Q: What does r²SCAN give for an isolated 1.3 nm thick (110) slab of Al3Sc [Pm-3m, No. 221] (9 atomic layers thick, Al-terminated top and bottom, top side covered with 4.2 ordered N adatoms per nm²)?
A: The relaxed interlayer distance between layers 1 and 2 from the top is 1.351 Å, the relaxed interlayer distance between layers 2 and 3 from the top is 1.555 Å and the relaxed interlayer distance between layers 3 and 4 from the top is 1.478 Å.

Task: estimate the r²SCAN result for H interstitial in amorphous In-Mg-O (In:Mg = 5:1) (arithmetic mean over O sites with 4-fold coordination by In) (remark: a learned potential made the glass; not checked against measurements).
Answer: relative site energy versus the average O site (q = +1) 0.12 eV

Q: What does harmonic transition-state theory on optB88-vdW//rev-vdW-DF2 give for cleavage of SiH2Cl2* into SiHCl2* and H* on CsCl-structured RuSi(110) with Ru/Si termination and 14.4 preadsorbed Si per nm² (simulation cell of 0.97 nm² in the surface plane) (remark: the same calculation in rev-vdW-DF2 missed its lab check on clean surfaces' barriers; the surface itself rearranges)?
A: The log10 of the reverse rate constant in s⁻¹ at 300 °C, per site at unit coverages is 1.4.

Q: What does RPBE on r²SCAN geometries give for Y_W substitutional defect in amorphous Ta40W35Si25 (unweighted average over sites) (remark: not checked against measurements; a learned potential made the glass; some hops end in hardly any well; only 1 site gave a value; sites were chosen for an easy hop of the host's atom)?
A: The migration energy for exchange with a neighbouring W vacancy is 1.45 eV.

Q: What does r²SCAN on HSE06 geometries give for chlorine on the carbon site paired with boron on the carbon site (Cl_C–B_C) in 4H-SiC [P6_3mc, No. 186] (4H polytype, charge +1, spin 1/2, on the hexagonal site of C and the quasi-cubic site of C, about Cs symmetry, nucleus: B with 4 Si at 1.85 to 1.94 Å, part of the defect, 5.39 Å from the atom with the most spin) (remark: in a test radical the isotropic part was over 25% off the all-electron value)?
A: The ¹¹B isotropic HFCC is 0.00 MHz and the b(¹¹B) (A∥ = a + 2b) is 0.13 MHz.

Q: What does TASK on r²SCAN geometries give for the F-43m SiGe host with magnesium incorporated at 3.12% of the silicon lattice positions (7.3×10²⁰ cm⁻³) (chemically ordered alloy, periodic neutral impurities, r2SCAN lattice of the undoped host, spin-orbit coupling neglected) (remark: not checked against measurements)?
A: The doping-induced shift of the lowest sublevel of the split valence band edge is -0.626 eV, the spectral weight carried by the lowest component of the split valence band maximum is 21 %, the doping shift ΔEv of the second-lowest-energy component of the split VB edge is 0.287 eV and the spectral weight carried by the second-lowest component of the split valence band maximum is 77 %.

Task: estimate the G0W0@ωB97X-D3(BJ)//ωB97X-D3(BJ) result for gaseous SiMe2(NHSiMe3) (name: dimethyl(trimethylsilylamido)silicon) (remark: not checked against measurements).
Answer: EB of occupied level 13 (numbered from the HOMO, degenerate levels grouped) 16.3 eV, EB of occupied level 14 (numbered from the HOMO, degenerate levels grouped) 16.5 eV, EB of occupied level 15 (numbered from the HOMO, degenerate levels grouped) 22.0 eV, EB of occupied level 16 (numbered from the HOMO, degenerate levels grouped) 22.7 eV and EB of occupied level 17 (numbered from the HOMO, degenerate levels grouped) 25.9 eV

Task: estimate the ωB97M-V/C-PCM//B3LYP-D4 result for the aqueous cleavage of the Sn-O bond of Sn(CH3)2(OH)-OSn(OH)2CH3 (a cluster model of a tin-oxo resist) by H2O2 (keeping its O-O bond) (with 3 extra explicit water molecules and 1 M etchant, route where the new group first attaches to the metal) (remark: this method missed its lab check; the change with temperature is unreliable; rough, as its top isn't a saddle; the metal has fewer neighbors than in many solids, so may react far more easily than its film; the metal may hold too few waters; ωB97M-V's barriers on metals are below measured ones; forms with a further bridge, which can be much lower, were left out).
Answer: log10 of the pseudo-first-order Eyring rate constant per bond in s⁻¹ at 80 °C and 1 mol/L etchant 8.6